Calculated properties

Compound  Space group  Case  Functional  Remark  Result
L12 scandium trialuminide  Pm3̄m  Co substitutional on Al (Co_Al)  PBEsol  not checked against measurements  defect relaxation volume -6.7 Å³; solute local moment 0.0 μB; difference in total spin moment between the defective and perfect supercells, M(defect) − M(perfect) 0.0 μB; lowest (most negative or least positive) strain derivative of the formation energy among defect orientations, (001) biaxial tension 41 meV/%; largest (most positive or least negative) strain derivative of the formation energy among defect orientations, (001) biaxial tension 69 meV/%; minimum ∂E_form/∂ε over orientations, uniaxial tension along [100] with lateral relaxation 17 meV/%
Ru(0001) (clean) vs. a-HfO₂ (6.7 OH nm⁻²)  -  initial uptake of tetrakis(dimethylamido)hafnium after the inhibitor (dimethylamino)trimethylsilane (100 Pa; a layer with a one-molecule gap in each cell wherever it stays), gas-phase precursor at a pressure of 10 Pa  transition-state theory on rev-vdW-DF2//r2SCAN+rVV10 (no better than guessing on published processes)  this method missed its lab check on sticking probabilities; first steps on ideal surfaces, not a film's selectivity; one patch of a glass that a learned potential made; this approach missed its lab check on selectivity; uptake on HfO2 is rough; uptake on Ru(0001) may be too high  decadic logarithm of the uptake rate ratio r(Ru(0001))/r(HfO₂) at 150 °C 3.1; decadic logarithm of the uptake rate ratio r(Ru(0001))/r(HfO₂) at 250 °C 4.3
amorphous In-Ga-Zn-O (In:Ga:Zn = 5:1:6)  -  O atom (bonded to 2 In and 2 Zn; 3.16 Å from the defect) at an O vacancy holding one H (charge +1; as H on metal; the missing O was bonded to 1 In and 3 Zn; nearest metals Zn at 1.8 Å, In at 2.1 Å, Zn at 2.4 Å, Zn at 2.4 Å and In at 3.6 Å)  r2SCAN  not checked against measurements; a learned potential made the glass; without the cell's charged background, about 0.2 eV higher per unit of positive charge; with the core hole its sign may differ  O 1s binding energy shift in the initial-state approximation, relative to the O mean in the pristine film -0.24 eV; initial-state O 1s core-level binding energy shift relative to the same atom in the defect-free structure 0.03 eV
S at the Σ3 (112)[1-10] symmetric tilt grain boundary in fcc Cu  -  one solute atom per 0.63 nm²  r2SCAN  this method missed its lab check  minimum segregation energy over all sites, relative to a substitutional site in bulk Cu (negative if bound) -0.50 eV
the reactant complex of the gas-phase insertion AlF3 + SiCl2 → Al(SiCl2F)F2  -  singlet  PBE0-D3(BJ)//ωB97X-D3(BJ)  not checked against measurements  ΔH_298 with respect to the isolated reactants -118.0 kJ mol⁻¹
wurtzite AlN with Sc on 41.7% of the cation sites, with the dopants confined to every second basal plane  -  stress-free, Al28Sc20N48 cell, uniform polarization reversal through the layered hexagonal structure  LDA  not checked against measurements  energy barrier for polarization reversal 42.7 meV per formula unit; end-point energy difference of the switching path (final minus initial) at fixed dopant arrangement 0.0 meV per formula unit
tetragonal lead titanate  -  F substitutional on O (F_O), 1b site, 1 Ti neighbours, mean distance 1.76 Å, μi = μi(elemental phase)  rev-vdW-DF2 with HSE06 band edges  not checked against measurements  E_form (EF at midgap) -0.81 eV; most stable charge state with the Fermi level at midgap 1 e
amorphous TiO₂ film surface with an areal OH density of 4.1/nm²  -  reaction [C5H6N]* + Ru(tmm)(CO)3 → [C5H6N]Ru(tmm)(CO)2* + CO (Ru(tmm)(CO)3 = tricarbonyl(trimethylenemethane)ruthenium) at a full inhibitor layer of pyridine (bound by pyridine + H* → C5H6N*; 1.4 per nm²), 1.46 nm² supercell, gas pressure 10 Pa  transition-state theory on r2SCAN+rVV10  not checked against measurements; a product has no bond to the surface, and might desorb; from a constrained structure, not a true saddle; one patch of a glass that a learned potential made; other bonds change too; the reference layer relaxed to a lower form; with estimated vibrations  common logarithm of the net per-site reaction rate in s⁻¹ at 150 °C, competition from other reactions ignored -21.1; common logarithm of the net per-site reaction rate in s⁻¹ at 250 °C, competition from other reactions ignored -17.1; common logarithm of the net per-site reaction rate in s⁻¹ at 350 °C, competition from other reactions ignored -14.4
amorphous InZnO_x (In/Zn = 1/1)  -  Zn atom (bonded to 4 O at 1.94 to 2.07 Å), sample 4, generated by quenching, no defect introduced  HSE06 on r2SCAN geometries  such values missed their lab check; a learned potential made the glass  C_Q(⁶⁷Zn) 13.2 MHz
Cl at the coincidence interface of Mo(110) with Ru(0001)  -  one solute atom per 1.05 nm², matched at 15:16 surface cells, rotated by 24.7°, Ru strained by 3% and 0.9%  PBEsol  not checked against measurements; an idealized interface, with no sites tried inside the Ru  minimum segregation energy over all sites, relative to a substitutional site in bulk Mo (negative if bound) -1.18 eV
α-cristobalite SiO₂(101) surface with 4.9 single silanol groups per nm²  -  surface Si atom (bonded to 4 O; 1.8 Å below the surface's top heavy atom; one of 4 alike)  HSE06 ΔSCF on r2SCAN+rVV10 geometries  its lab check passed, but had no case like this  Si 2p3/2 photoelectron peak position on a vacuum-referenced binding-energy scale calibrated with one experimental line 108.68 eV; Si 2p3/2 chemical shift referenced to the substrate's own Si 2p3/2 line -0.01 eV
amorphous MoO₃ with an OH density of 4.1 nm⁻², as a model of native Mo oxide  -  reaction Mo(CO)6 → Mo(CO)5* + CO, 1.46 nm² supercell, gas pressure 10 Pa  transition-state theory on rev-vdW-DF2//r2SCAN+rVV10  this method missed its lab check on sticking probabilities; from a constrained structure, not a true saddle; one patch of a glass that a learned potential made; with estimated vibrations  Arrhenius activation energy of the reaction from the adsorbed state at 250 °C 1.40 eV; base-10 logarithm of the unimolecular rate constant from the adsorbed state in s⁻¹ at 250 °C -0.7; decadic logarithm of the reaction probability per incident molecule at 250 °C -12.9
F-loss channel forming GeFCl₂⁻ in DEA to gaseous GeF₂Cl₂  -  -  ωB97M-V//ωB97X-D3(BJ)  not checked against measurements  thermochemical threshold at 0 K 1.26 eV
isolated Br⁰–Bi⁰ atom pair  -  lowest state identified, spin-unrestricted SCF  scalar-relativistic r2SCAN  -  net number of unpaired electrons at 2.4 Å 2
initially bare Ag(111), after adsorbing 1.2 Cl per nm²  -  0.86 nm² cell  r2SCAN+rVV10  -  number of cleaved back bonds in the supercell 0.0
near-interfacial V_O defect with one F atom added, a-SiO₂ on a-InGaZnO₄  -  d_int = 0.7 Å (in a-InGaZnO₄, from interface #2)  HSE06  one site in one model; a lower structure may be missing; not checked against measurements  F binding energy with EF at the valence band edge of a-InGaZnO₄ (free-atom reference, positive = bound) 2.40 eV; F binding energy with EF at midgap of a-InGaZnO₄ (free-atom reference, positive = bound) 3.71 eV; energy released on binding a free F atom, with the Fermi level at the conduction-band minimum of amorphous InGaZnO₄ 5.02 eV